Calculations on N on O's site next to interstitial Ga in β-Ga2O3 in C2/m (charge 0, on the O site with 3 Ga at 1.84 to 1.94 Å) with r2SCAN (remark: such values missed their lab check, which had only other elements) yield an initial-state Ga 2p binding-energy shift from the perfect crystal (one atom 1.0 Å from the defect's centre) of -0.17 eV, an initial-state Ga 2p binding-energy shift from the perfect crystal (mean over 2 atoms 2.1 Å from the defect's centre) of -0.17 eV, an initial-state Ga 2p binding-energy shift from the perfect crystal (one atom 2.7 Å from the defect's centre) of 0.00 eV, an initial-state Ga 2p binding-energy shift from the perfect crystal (mean over 2 atoms 3.1 Å from the defect's centre) of -0.08 eV and an initial-state Ga 2p binding-energy shift from the perfect crystal (one atom 3.2 Å from the defect's centre) of -0.04 eV.
With r2SCAN, we obtain for F_i in hexagonal GaN (charge state -1) (remark: such values missed their lab check, which had only other elements) an initial-state Ga 2p binding-energy shift from the perfect crystal (mean over 3 atoms 2.0 Å from the defect's centre) of -0.59 eV, an initial-state Ga 2p binding-energy shift from the perfect crystal (mean over 3 atoms 2.6 Å from the defect's centre) of -0.36 eV and an initial-state Ga 2p binding-energy shift from the perfect crystal (mean over 3 atoms 3.8 Å from the defect's centre) of -0.43 eV.